DFT results

Formula; Symmetry; Case; Theory; Result
Si3GeTe4I4; #1; -; PET-MAD-S 1.6+D3(BJ) (machine-learned potential); average volume per atom 36 Å^3/atom
Sc2HfZrTi4Sb4; #38; -; optB88-vdW; average volume per atom 21 Å^3/atom
VTe2 (vanadium ditelluride); #187; (0001)-plane biaxial strain: +1%; DFT-r2SCAN; total magnetic moment per atom 0.3 μB per atom
ZrSnO4 (zirconium tin oxide); #19; -; MACE-MPA-0 (machine-learned potential); ΔH_mix relative to ZrO2 (Pbca) and SnO2 (Pbca) 32.49 meV atom⁻¹